monoclinic BrI3Mg2 (#6), +3% [010] uniaxial strain, lateral dimensions fixed by LDA => lowest optical phonon at the zone centre (negative if imaginary) 63.32 cm⁻¹
orthorhombic C4Hf2TaV (#65), in the unit cell of Hf2TaNbC4 by r2SCAN => density of states within about 0.2 eV of the Fermi level 0.426 states/eV per atom